r2SCAN+rVV10//rev-vdW-DF2 gives the reaction chd* → cyclo[CH2CHCHCHCHCH]* + H* on Ru(0001) precovered with 0.6 cymene per nm² (1.59 nm² cell, chd: 1,3-cyclohexadiene, cymene: p-cymene) (remark: the same calculation in rev-vdW-DF2 missed its lab check on clean surfaces' barriers; any barrier to entering the layer is left out; the top lies below the separated reactants or products) a transition-state energy relative to the gas-phase reactant of -2.57 eV. optB88-vdW//rev-vdW-DF2 gives the dissociation of adsorbed MoO2F2 into adsorbed MoO2F and F on F-precovered Mo(110) (10.7 F atoms per nm²) (cell cross-section 1.12 nm^2) (remark: the same calculation in rev-vdW-DF2 missed its lab check on clean surfaces' barriers; the layer has a lower arrangement that the search missed; the saddle has no imaginary mode on a rigid slab; the layer rearranges into a higher form than its reference, and a lower one may exist; an earlier saddle may be higher) a transition-state energy relative to the gas-phase reactant of -2.94 eV and an ETS(covered) − ETS(clean), both relative to the gas phase of 0.73 eV.